According to r2SCAN, MnScInS4 (Imma) (remark: without LO-TO splitting) has a highest phonon wavenumber at q = 0 (without LO–TO splitting) of 362 1/cm.

According to r2SCAN, KB21H18 (C2) (remark: without LO-TO splitting) has a highest phonon wavenumber at q = 0 (without LO–TO splitting) of 2754 1/cm.

At the r2SCAN level, BaCa2ZnF8 (P-1) (remark: has imaginary modes; without LO-TO splitting) shows a highest phonon wavenumber at q = 0 (without LO–TO splitting) of 485 1/cm.

At the r2SCAN level, YRu4Sn6 (I-42m) (remark: without LO-TO splitting) shows a highest phonon wavenumber at q = 0 (without LO–TO splitting) of 260 1/cm.

At the r2SCAN level, PtIn2 (Fm-3m) (remark: without LO-TO splitting) shows a highest phonon wavenumber at q = 0 (without LO–TO splitting) of 137 1/cm.

At the r²SCAN+U level, double perovskite Ba2NiMoO6 (remark: without LO-TO splitting) shows a highest phonon wavenumber at q = 0 (without LO–TO splitting) of 778 1/cm.

According to r²SCAN+rVV10, ThTe3 (P2_1/m) (remark: without LO-TO splitting) has a highest phonon wavenumber at q = 0 (without LO–TO splitting) of 188 1/cm.

According to r2SCAN, BiAlTeO6 (P312) (remark: without LO-TO splitting) has a highest phonon wavenumber at q = 0 (without LO–TO splitting) of 720 1/cm.